* free-standing β-Ga2O3 (-201) slab (C2/m phase) with 6 cation layers, hkl for a 12.2 × 3.0 × 5.8 Å cell, 2×1 in-plane cell, +1 NH3 per face per 45 Å²: one-shot HSE06 on r²SCAN+rVV10 orbitals and geometries (remark: not checked against measurements) surface energy σ (mean of both faces, relative to the crystal and free NH3 at 0 K) 0.5 J m-2, energy relative to the bulk β (C2/m) phase and free NH3 at 0 K 120.7 meV per cation, energy of adsorption on the initially bare film, per NH3 (negative when energetically favoured) -1.199 eV
* TaAl3(213) slab (space group No. 139), outer planes as cut: Al/Al/Ta/Al at depths of 0.0/0.4/0.7/1.1 Å, axes: 3.8 × 3.8 × 8.6 Å: RPBE//rev-vdW-DF2 (remark: not checked against measurements) surface energy σ (at mid-range chemical potentials) 1.6 J m-2
* unsupported 12-cation-layer (010) slab cleaved from ferroelectric o-ZrO2 (Pca21), polar axis ∥ c, adsorbate-free: r²SCAN on r²SCAN+rVV10 geometries (remark: not checked against measurements) surface energy σ (mean of both faces) 1.9 J m-2, energy with respect to the bulk monoclinic (P21/c) phase 309.6 meV per cation, bulk energy difference ΔE, parent phase minus monoclinic (P21/c) phase 50.0 meV per cation, abs. face-to-face vacuum-level offset 0.00 eV
* CoSi2(221) slab (space group No. 225), outer planes as cut: Co/Si2/Co/Si2 at depths of 0.0/0.4/0.9/1.3 Å: r²SCAN+rVV10//rev-vdW-DF2 (remark: not checked against measurements) surface energy σ (at mid-range chemical potentials) 2.5 J m-2
* unsupported 6-cation-layer (100) slab cleaved from ferroelectric o-Hf0.5Zr0.5O2 (Pca21), unpassivated surfaces, 1×2 in-plane supercell, polar direction c, Hf and Zr ordered in alternate layers: r²SCAN on r²SCAN+rVV10 geometries (remark: not checked against measurements) surface energy σ (mean of both faces) 1.6 J m-2, energy with respect to the bulk monoclinic (P21/c) phase 479.6 meV per cation, bulk energy difference ΔE, parent phase minus monoclinic (P21/c) phase 54.6 meV per cation, difference in vacuum energy level, positively poled face minus negatively poled face -0.19 eV
* a free-standing (111) film of 5 cation layers cut from cubic P-43m HfO2, at +3% biaxial strain, bare, held to its symmetry: LDA on r²SCAN+rVV10 geometries (remark: not checked against measurements; keeps its phase only while its symmetry is held) surface energy σ (mean of both faces, relative to the equally strained crystal) 1.7 J m-2, total energy referenced to the zero-strain bulk monoclinic phase (space group P21/c) 690.5 meV per cation, difference in vacuum energy level, positively poled face minus negatively poled face 0.06 eV
* a free-standing (010) film of 8 cation layers cut from brookite (Pbca) TiO2, indexed on a 9.2 × 5.4 × 5.1 Å cell, bare: PBEsol in Quantum ESPRESSO on r²SCAN+rVV10 geometries (remark: not checked against measurements) surface energy σ (mean of both faces) 1.0 J m-2
* TiSi(201) slab (space group No. 62), outer planes as cut: Si/Si/TiSi/Ti at depths of 0.0/0.3/0.9/1.5 Å, axes: 6.5 × 3.6 × 5.0 Å: optB88-vdW//rev-vdW-DF2 (remark: not checked against measurements) surface energy σ (at mid-range chemical potentials) 2.2 J m-2
* WSi2(101) slab (space group No. 139), outer planes as cut: Si/W/Si/Si at depths of 0.0/1.0/2.0/3.0 Å, axes: 3.2 × 3.2 × 7.9 Å: optB88-vdW//rev-vdW-DF2 (remark: not checked against measurements) surface energy σ 2.1 J m-2
* unsupported (110) nanosheet of 16 cation layers taken from cubic rock-salt AlN (Fm-3m), clean surface: PBEsol on r²SCAN+rVV10 geometries (remark: not checked against measurements) surface energy σ (mean of both faces) 3.4 J m-2, total energy with respect to the bulk wurtzite structure (space group P63mc) 513.9 meV per cation, energy of the crystal that it was cut from relative to the bulk wurtzite (P63mc) phase 207.2 meV per cation, abs. face-to-face vacuum-level offset 0.00 eV
* unsupported (110) nanosheet of 7 cation layers taken from cubic rock-salt MgO (Fm-3m), clean surface: LDA on r²SCAN+rVV10 geometries (remark: not checked against measurements) surface energy σ (mean of both faces) 2.6 J m-2, energy relative to the bulk rock salt (Fm-3m) phase 563.9 meV per cation, abs. face-to-face vacuum-level offset 0.00 eV
* Rh2Si(111) slab (space group No. 62), outer planes as cut: Rh/Si/Si/Rh at depths of 0.0/0.1/0.3/0.9 Å, axes: 5.5 × 3.9 × 7.4 Å: r²SCAN+rVV10//rev-vdW-DF2 (remark: not checked against measurements) surface energy σ 2.6 J m-2
* Pb (space group Fm-3m), (100) surface, unreconstructed: r²SCAN+rVV10 on rescaled PBEsol geometries (remark: not checked against measurements) surface energy σ 0.5 J m-2; vs lab value: Pb (Fm-3m): mean surface energy = 0.61 J/m²
* Mo3Al (space group Pm-3n), (210) surface, outer planes as cut: Mo/AlMo4/Mo/Al at depths of 0.0/0.6/1.1/1.7 Å: rev-vdW-DF2 (remark: not checked against measurements) surface energy σ (at mid-range chemical potentials) 3.2 J m-2, surface energy σ (Al-poor limit) 3.2 J m-2, surface energy σ (Al-rich limit) 3.3 J m-2
* NbSi2(10-10) slab (space group No. 181), outer planes as cut: Nb/Si2/Si/Nb2 at depths of 0.0/0.7/1.3/2.1 Å: RPBE//rev-vdW-DF2 (remark: not checked against measurements) surface energy σ (at mid-range chemical potentials) 2.3 J m-2
* PtSi (space group Pnma), (001) surface, outer planes as cut: Pt/Pt/Si/Si at depths of 0.0/0.7/1.3/2.3 Å, axes: 5.7 × 3.6 × 6.0 Å: rev-vdW-DF2 (remark: not checked against measurements) surface energy σ (at mid-range chemical potentials) 1.9 J m-2, surface energy σ (Si-poor limit) 1.8 J m-2, surface energy σ (Si-rich limit) 2.2 J m-2
* (001) slab in vacuum with 6 cation layers cleaved from bulk θ-Al2O3 (space group C2/m), hkl for a 11.8 × 2.9 × 5.6 Å cell, 2×1 in-plane cell, +2 HCl per face per 34 Å²: PBEsol on r²SCAN+rVV10 geometries (remark: not checked against measurements) surface energy σ (mean of both faces, relative to the crystal and free HCl at 0 K) -0.1 J m-2, total energy referenced to the bulk alpha phase (corundum structure, R-3c) and isolated HCl molecules (T = 0 K) 84.1 meV per cation, energy of the crystal that it was cut from relative to the bulk α (corundum, R-3c) phase 94.7 meV per cation, energy of adsorption on the initially bare film, per HCl (negative when energetically favoured) -2.573 eV
* RhSi(102) slab (space group No. 62), outer planes as cut: Rh/Rh/Si/Rh at depths of 0.0/0.5/1.1/1.4 Å, axes: 5.6 × 3.1 × 6.4 Å: r²SCAN+rVV10//rev-vdW-DF2 (remark: not checked against measurements) surface energy σ (at mid-range chemical potentials) 2.6 J m-2
* Ru(20-21) slab (space group No. 194), vicinal, unreconstructed, terrace plane: (10-11), terrace termination: short d12, edge termination: 2nd lowest PBEsol energy, min. CN: 6 (Ru): r²SCAN+rVV10 on rescaled PBEsol geometries (remark: not checked against measurements; run without spin, though a magnetic state lies lower) surface energy σ 4.0 J m-2
* isolated GaN(11-20) slab of 10 cation planes built from the P6_3mc wurtzite phase, ε∥ = -2% (biaxial), no surface passivation: r²SCAN+rVV10 (remark: not checked against measurements) surface energy σ (mean of both faces, relative to the equally strained crystal) 2.3 J m-2, energy relative to the bulk wurtzite (P63mc) phase without strain 414.6 meV per cation, energy of the equally strained crystal that it was cut from relative to the bulk wurtzite (P63mc) phase without strain 21.2 meV per cation, abs. face-to-face vacuum-level offset 0.00 eV
* ZrSi2 (space group Cmcm), (010) surface, outer planes as cut: Zr/Si/Si/Zr at depths of 0.0/0.8/2.3/3.1 Å, axes: 3.7 × 14.8 × 3.7 Å: r²SCAN+rVV10//rev-vdW-DF2 (remark: not checked against measurements) surface energy σ (at mid-range chemical potentials) 2.4 J m-2
* TiAl3(102) slab (space group No. 139), axes: 3.8 × 3.8 × 8.6 Å: RPBE//rev-vdW-DF2 (remark: not checked against measurements) surface energy σ 1.8 J m-2
* unsupported (110) slab of rutile GeO2 (space group P42/mnm) containing 4 cation layers, in-plane lattice: relaxed, reference area: as cut, surfaces: bare: one-shot HSE06 on r²SCAN+rVV10 orbitals and geometries (remark: not checked against measurements) surface energy σ (mean of both faces) 1.0 J m-2, E − E_bulk(rutile, P42/mnm) 268.6 meV per cation